Crystal  Case  Method  Remark  Activation barrier from the adsorbed reactant [eV]
RuO$_{3}$(OH)* → RuO$_{4}$* + H* on Ru(10$\bar{1}$1)  -  optB88-vdW//rev-vdW-DF2  the same calculation in rev-vdW-DF2 missed its lab check; a bond is so stretched that an adsorbate may be little more than its pieces; the barrier may be far too high, as the path may not begin at the reactant's lowest pose  1.34
reaction Rh(C2H4)(Cp)* → Rh(C2H4)* + (Cp)* on Rh(111)  -  rev-vdW-DF2  this method missed its lab check; DFT didn't follow the whole path  0.09
reaction Mo((CH3)3CN)2(N(CH3)2)2* → Mo((CH3)3CN)(N(CH3)2)2* + (CH3)3CN* on Mo(110) precovered with 4.6 NH per nm²  supercell area of 1.75 nm²  RPBE//rev-vdW-DF2  the reactant is unbound in this method, so this means little  0.46
surface reaction CH$_{2}$CNCH$_{2}$_ads → CH$_{2}$NCCH_ads + H_ads on NiSi(111), Ni/Si termination  -  optB88-vdW//rev-vdW-DF2  the same calculation in rev-vdW-DF2 missed its lab check; the surface itself rearranges  1.06